Calculated properties

Compound; System; Method; Remark; log10 of the uptake rate ratio of Mo(110) to Si3N4 at 250 °C
Mo(110) (bare) against a-Si3N4 terminated by NH2 at 4.3 per nm² and NH at 4.3 per nm²; "initial uptake of Mo(CO)6 after the inhibitor pivalic acid (100 Pa; a full layer wherever it stays), precursor at 10 Pa"; transition-state theory on rev-vdW-DF2//r²SCAN+rVV10 (no better than guessing on published processes); "this method missed its lab check on sticking probabilities; first steps on ideal surfaces, not a film's selectivity; one patch of a glass that a learned potential made; the slab has a lower form; this approach missed its lab check on selectivity; uptake on Mo(110) is rough; uptake on Si3N4 is rough"; -3.8